When Cr4Ru [I4/m] is calculated with OFR2, the energy of formation is 0.1 eV per atom.
When a 2D sheet of Mn2NbS6 [C2/m] (1-layer-thick film) is calculated with r2SCAN+rVV10 (remark: doubtful: it includes the strain energy of another functional's geometry), the energy of formation is -0.9 eV per atom.
When Cu2O2S2Sr2Zn [I4/mmm] is calculated with r2SCAN meta-GGA, the energy of formation is -1.7 eV per atom.
When Br2Cl2Cs2Pb [I4/mmm] is calculated with PET-OMat-S (machine-learned potential), the energy of formation is -1.7 eV per atom.